Simulation summary

- rhombohedral Ca$_{2}$YBiO$_{6}$ [R3], conduction electrons: HSE06 + SOC max. power factor/τ (T = 300 K) 9.9 ×10¹⁰ W/(m K² s), max. power factor/τ (T = 600 K) 26 ×10¹⁰ W/(m K² s), max. power factor/τ (T = 900 K) 35 ×10¹⁰ W/(m K² s)
- cubic ZrW$_{2}$O$_{8}$ [P2$_{1}$3], valence-band holes: HSE06 + SOC (remark: The holes are so heavy that they may hop rather than move in bands, which the calculation assumes) max. power factor/τ (T = 300 K) 9.7 ×10¹⁰ W/(m K² s), max. power factor/τ (T = 600 K) 9.3 ×10¹⁰ W/(m K² s), max. power factor/τ (T = 900 K) 8.1 ×10¹⁰ W/(m K² s)